- outward migration of boron at the Si-terminated (112) face of tetragonal WSi2, 1.2 B atoms/nm², from the lowest-energy site at a depth of 2.15–4.3 Å to the lowest-energy site within 2.15 Å below the surface: BEEF-vdW on rescaled rev-vdW-DF2 geometries (remark: not checked against measurements; a lower route may have been missed; the saddle leads to a state with a displaced host atom) overall activation barrier E_a (not ZPE-corrected) 0.95 eV
- indium gallium oxide (amorphous, 2 In per 1 Ga), O atom (bonded to 2 In and 2 Ga; 3.44 Å from the defect) at an O vacancy with one H 2.6 Å away (charge -1; as H on metal; the missing O was bonded to 2 In and 1 Ga; the metals nearest to the vacant site are In at 1.4 Å, In at 1.9 Å, Ga at 2.2 Å, In at 3.4 Å and In at 3.4 Å): r2SCAN meta-GGA (remark: such values missed their lab check; a learned potential made the glass; metals trap two of the electrons, and in HSE06 such forms are almost never as stable as charge +1) electric quadrupole coupling constant C_Q of the O-17 nucleus 1.59 MHz, EFG asymmetry parameter η 0.78
- amorphous indium gallium zinc oxide with an atomic ratio of In:Ga:Zn = 2:3:1, Ga atom (bonded to 4 O at 1.84 to 1.91 Å), pristine structure from quench run 4: LAK on r2SCAN geometries (remark: such values missed their lab check; a learned potential made the glass) C_Q(⁷¹Ga) 12.3 MHz
- (111) surface of germanium with one H atop every top-layer Ge atom, etch step (*Ge)SiHCl2 + H(g) → *Ge• + SiH2Cl2(g) (H• breaking the last Si-Ge back bond, from the Si side), A = 1.25 nm² per surface cell: r2SCAN+rVV10 (remark: its electronic state is in doubt; the saddle covers only a later part of the step) ZPVE correction to the energy barrier measured from the first point of the pathway 0.00 eV, ΔZPE‡ (separated reactants → TS) 0.20 eV
- clean (111) surface of Cu, reaction Si2H6 → SiH3* + SiH3* (dissociative adsorption), lateral cell area of 0.88 nm²: r2SCAN+rVV10 (remark: the saddle may be that of another motion) ZPE shift of the forward reaction barrier, from the adsorbed state -0.04 eV, difference in zero-point energy between the transition state and the separated reactants -0.08 eV
- clean NiAl(110) surface, ordered monolayer of the sulfonic acid C4H10O3S (R-SO3H → RSO3* + ½ H2, R = butyl), 4.33 molecules/nm², 1 per cell: r2SCAN+rVV10 on rev-vdW-DF2 geometries (remark: this kind of calculation missed its lab check; such changes were mostly too negative) coating-induced work function change -1.48 eV
- the Si vacancy on Ca/Si-terminated R-3m CaSi2(10-11), ideal cut, lowest-energy termination: RPBE (remark: the same calculation in r2SCAN missed its lab check on pure metals' adatoms; may depend on the cell's size; uses lower magnetic states in which it wasn't relaxed; this ideal face wouldn't be stable in equilibrium) activation energy for migration along [010] 0.99 eV, activation energy for diffusion along [010] (formation + migration), stoichiometric crystal at 300 °C 1.44 eV
- amorphous indium gallium zinc oxide with an atomic ratio of In:Ga:Zn = 2:1:2, 28 In atoms, pristine structure from quench run 7: r2SCAN with semicore states (remark: such values missed their lab check, which had only other elements; a learned potential made the glass) average magnitude of the ¹¹⁵In quadrupole coupling constant C_Q over all In atoms 228 MHz, magnitude of the ¹¹⁵In quadrupole coupling constant C_Q averaged over the 3 atoms with 4 O nearest neighbors 258 MHz, magnitude of the ¹¹⁵In quadrupole coupling constant C_Q averaged over the 9 atoms with 5 O nearest neighbors 250 MHz, magnitude of the ¹¹⁵In quadrupole coupling constant C_Q averaged over the 16 atoms with 6 O nearest neighbors 209 MHz
- GaAs in F-43m, P on Ga's site at the Ga core of the 90° Shockley partial, Burgers vector 1/6⟨112⟩, line along ⟨110⟩, glide plane (111), core structure: glide set, with the double-period reconstruction, one defect per 16.0 Å of line: r2SCAN meta-GGA (remark: this method missed its lab check in Si) binding energy to the dislocation in charge state 0 (positive = attractive) 1.61 eV
- amorphous SiO2 with 4.1 OH per nm², reaction O-H* + O-BH2* → (O)2BH* + H2 (later ligand exchange; following O-H* + BH3 → O-BH2* + H2; the grafted B is bonded to one O and one OH of the surface), 1.45 nm² cell: RPBE//r2SCAN+rVV10 (remark: not checked against measurements; one patch of a glass that a learned potential made) E(separated products) − E(initial state) -1.23 eV, ΔE_r to the adsorbed state, before desorption -1.21 eV, energy required to desorb the gaseous product -0.02 eV
- Mg3CdTe4 in P-43m, No. 215, Si substituting for Te (SiTe), chemically ordered alloy, growth conditions giving the lowest formation energy, Δμ(Si) = 0 eV, Δμ(Te) = -1.03 eV with respect to elemental Si and Te: r2SCAN+rVV10 with HSE06 band edges (remark: not checked against measurements) formation energy at the VBM for charge state +3 1.69 eV, formation energy at the VBM for charge state +2 1.75 eV, formation energy at the VBM for charge state +1 2.66 eV, formation energy at the VBM for charge state 0 3.27 eV, formation energy at the VBM for charge state -1 4.67 eV, formation energy at the VBM for charge state -2 6.90 eV
- amorphous indium gallium zinc oxide with an atomic ratio of In:Ga:Zn = 1:2:1, O atom (bonded to 1 In, 1 Ga and 1 Zn; 3.09 Å from the defect) at an O vacancy with one H 2.4 Å away (charge -1; as H on metal; the missing O was bonded to 3 Ga; the metals nearest to the vacant site are Ga at 1.4 Å, Zn at 2.0 Å, Ga at 2.3 Å, Zn at 3.0 Å and Ga at 3.2 Å): r2SCAN meta-GGA (remark: not checked against measurements; a learned potential made the glass; metals trap two of the electrons, and in HSE06 such forms are almost never as stable as charge +1; without the cell's charged background, about 0.2 eV higher per unit of positive charge; with the core hole its sign may differ) initial-state O 1s core-level shift (CLS) from the mean O binding energy in the defect-free film -0.36 eV, initial-state chemical shift of the O 1s XPS binding energy from the same atom's defect-free value 0.12 eV
- diffusion of the interstitial H along the coincidence interface of B20 CoSi(001) with Ti-terminated TiN(111), surface cell ratio 6:15, misorientation 0°, ε1 = 1.5% and ε2 = -2.4% in TiN: RPBE (remark: the same calculation in r2SCAN missed its lab check; an idealized interface; not relaxed in its magnetic state; the interface was relaxed in a higher electronic state) defect formation energy at the boundary minus that of the same defect in bulk CoSi -1.08 eV
- cubic yttria, Ge–Hf complex (GeY–HfY), charge -1, spin 1/2, on the Y site with 6 O at a mean 2.28 Å and the Y site with 6 O at a mean 2.28 Å, about C1 symmetry, nucleus: O with 3 Y at 2.14 to 2.21 Å, 3.39 Å from the atom with the most spin: HSE06 hybrid DFT (remark: the sign means little, as η is near 1) quadrupolar coupling constant χ of oxygen-17 1.24 MHz, EFG asymmetry parameter η 0.93
- MgZnO2 (Pmc21) with Nb replacing 12.5% of the Mg atoms, i.e. 2.6×10²¹ Nb atoms per cm³, chemically ordered alloy, periodic neutral impurities, r2SCAN lattice of the undoped host, spin-orbit coupling neglected: LAK on r2SCAN geometries (remark: not checked against measurements) mean position of the minority-spin Nb d resonance in the conduction band with respect to the valence band top 6.11 eV, bottom of the minority-spin Nb d level in the conduction band above the valence band edge 5.58 eV, upper edge of the minority-spin Nb d resonance in the conduction band relative to the VBM 7.62 eV, occupation of the minority-spin Nb d state in the CB 0.0 %, Nb-projected weight of the minority-spin Nb d level within the conduction band 60 %
- indium zinc oxide (amorphous, 5 In per 1 Zn), O atom (neighbours In at 2.12 Å (which has 6 O), In at 2.19 Å (5 O), In at 2.27 Å (6 O)), no defects, quench #4, broadening = 1 eV, energy calibrated to expt. ZnO peak: r2SCAN with a full core hole (remark: such values missed their lab check; a learned potential made the glass) onset energy of the oxygen K-edge NEXAFS spectrum at the 0.25 Mb level 530.79 eV, centre of gravity of the oxygen K-edge X-ray absorption spectrum over 528–548 eV 537.84 eV, energy position of peak 1 of 2 in the O K-edge X-ray absorption near-edge structure 532.6 eV, O K-edge absorption peak energy (2nd of 2 peaks) 538.0 eV
- rutile TiO2 in P42/mnm, Pt on Ti's site, net spin 2 μB at charge +2 and 1 μB at charge +1: r2SCAN meta-GGA (remark: the spin is unsure; depends on the cell's size; from an extrapolated curve; such values missed their lab check) Franck–Condon relaxation energy in charge state +2 after a vertical transition from charge state +1 0.47 eV, Huang–Rhys factor on the q = +2 potential energy surface, starting from the q = +1 structure 9.1
- the reaction SiH2I* → SiH2* + I* on Si-terminated Mo5Si3(110): rev-vdW-DF2 (remark: this method missed its lab check) transition-state energy relative to the adsorbed reactant 0.41 eV
- amorphous silicon oxycarbide with 9% C and no H (modelled as Si42C10O64), reaction Si-C + HBr → Si-Br + H-C of one molecule with one Si-C bond, at one 1.97 Å bond picked for a low product, with the attacked Si bonded to 3 O and 1 C, and the leaving C to 4 Si at angles of 100°, 110° and 111° to the bond: r2SCAN on r2SCAN+rVV10 geometries (remark: the same calculation in r2SCAN+rVV10 missed its lab check on reaction energies; the glass is a bond-switching model) reaction energy ΔE referenced to the isolated molecule and the bare glass, negative if favorable -2.11 eV
- Si,Ce co-doped antipolar orthorhombic Pbca Hf0.5Zr0.5O2 with 6.25% Si and 6.25% Ce on the cation sites, 0 GPa, Hf14Zr14Si2Ce2O64 quasirandom supercell, single configuration: HSE06 on r2SCAN+rVV10 geometries (remark: not checked against measurements) energy relative to the polar orthorhombic Pca2_1 phase 26.1 meV per formula unit
- diamond cubic Si in Fd-3m, Bi on Si's site next to S on Si's site, net spin 0 μB at charge +1 and 1 μB at charge 0: HSE06 hybrid DFT (remark: it has rearranged away from the named sites; such values missed their lab check) Franck–Condon relaxation energy in charge state +1 after a vertical transition from charge state 0 0.04 eV, Huang–Rhys factor on the q = +1 potential energy surface, starting from the q = 0 structure 1.2, ħω_eff, charge state q = +1, along the +1/0 configuration coordinate 30 meV, Franck–Condon relaxation energy in charge state 0 after a vertical transition from charge state +1 0.03 eV, Huang–Rhys factor on the q = 0 potential energy surface, starting from the q = +1 structure 1.1, ħω_eff, charge state q = 0, along the +1/0 configuration coordinate 29 meV
- substitutional Ir impurity at a lattice site 2.1 Å beneath the (0001) surface of Ru: r2SCAN+rVV10 on rescaled rev-vdW-DF2 geometries (remark: the same calculation in rev-vdW-DF2 missed its lab check on pure metals) E_f(Ir_Ru) with respect to solid Ir and Ru -0.06 eV, energy of the impurity at this site relative to the same kind of site 4.2 Å deep (negative means more stable here) 0.19 eV
- 4H-silicon carbide, Be substituting for C (BeC), polytype 4H, cubic (k) C lattice site, charge state q = -2: HSE06 (partly with r2SCAN force constants) + T-matrix (remark: not checked against measurements; the defect's scattering is probably a little low; a charged defect's resonance can depend on the cell's size; the change in the bonds probably reaches beyond the atoms calculated) lowest phonon resonance frequency (sharp or broad resonance) in the scattering phase shifts 8.4 THz
- monoclinic zirconium dioxide, interstitial C (C_i), total magnetic moment 1 μB for q = +3 and 0 μB for q = +2, metastable configuration at q = +3: HISS (remark: one charge is never the lowest (negative U); such values missed their lab check) emission FWHM at 0 K for electron capture in charge state +3 0.72 eV